We ran DFT-HSE06 on the Ag₂HgSiSe₂S₂ (001) surface [C2, monoclinic] (terminated by a half layer of Hg over Se, from the bulk band edges) and found that its electron affinity is 4.52 eV.

When the RbMg(CO₃)F (0001) surface [P6̄2m, hexagonal] (terminated by MgCO₃ over RbF, from the bulk band edges) is calculated with DFT-HSE06, the electron affinity is 0.41 eV.

We ran DFT-HSE06 on the (112) surface of CuAu-ordered Ga2AsP [P-4m2] (ending in Ga2AsP over Ga2AsP, from the bulk band edges) and found that its electron affinity is 3.59 eV.

We ran DFT-r2SCAN on the Sr₃CuIrO₆ (110) surface [C2/c, monoclinic] (terminated by SrO over O, from the bulk band edges) and found that its electron affinity is 3.03 eV.

We ran DFT-r2SCAN on the Ti₃Ni₄Sb₄ (001) surface [I4̄2m, tetragonal] (terminated by a half layer of Ni over Sb, from the bulk band edges) and found that its electron affinity is 3.68 eV.

We ran DFT-HSE06 on the PbSe (101̄0) surface [P6₃mc, hexagonal] (terminated by Se over 2 Pb, from the bulk band edges) and found that its electron affinity is 4.28 eV. Experimentally, PbSe (Fm-3m) has an electron affinity of 4.2 eV.

We ran DFT-r2SCAN on the Ba₆Fe₈S₁₅ (110) surface [I4/m, tetragonal] (terminated by Ba₂S over S, from the bulk band edges) and found that its electron affinity is 2.33 eV.

When the α-Sr₃(PO₄)₂ (0001) surface [R3̄m, rhombohedral] (terminated by Sr over 3 O, from the bulk band edges) is calculated with DFT-r2SCAN, the electron affinity is -1.85 eV.

We ran DFT-r2SCAN on the (010) surface of Sr16Cu8O23 [P-1] (ending in O (out of SrO) over Cu, Sr (out of SrO), O (out of SrO), O, Sr, O, Sr (out of SrO) and Cu, from the bulk band edges) and found that its electron affinity is 3.26 eV.

When the marcasite-type RuSb₂ (001) surface (terminated by a half layer of RuSb₂ over RuSb₂, from the bulk band edges) is calculated with DFT-HSE06, the electron affinity is 4.02 eV.

When the (101) surface of scheelite-type LuVO4 [I41/a] (ending in Lu over O, from the bulk band edges) is calculated with DFT-r2SCAN, the electron affinity is 3.38 eV.

We ran DFT-r2SCAN on the ZnBe₂S₃ (100) surface [Fdd2, orthorhombic] (terminated by S over ZnBe₂S, from the bulk band edges) and found that its electron affinity is 2.98 eV.

When the RbNaO (100) surface [P4/nmm, tetragonal] (terminated by RbNaO over RbNaO, from the bulk band edges) is calculated with DFT-r2SCAN, the electron affinity is -0.20 eV.

When the BaZnAsF (100) surface [P4/nmm, tetragonal] (terminated by BaZnAsF over BaZnAsF, from the bulk band edges) is calculated with DFT-r2SCAN, the electron affinity is 2.91 eV.

We ran DFT-HSE06 on the GaTi₂V₂Se₈ (001) surface [Imm2, orthorhombic] (terminated by 2 Se over 2 Se and 2 Ti, from the bulk band edges) and found that its electron affinity is 4.88 eV.

We ran r²SCAN+rVV10 on the Cd₅TeS₄ (112̄0) surface [R3m, rhombohedral] (terminated by Cd₅TeS₄ over Cd₅TeS₄, from the bulk band edges) and found that its electron affinity is 4.87 eV.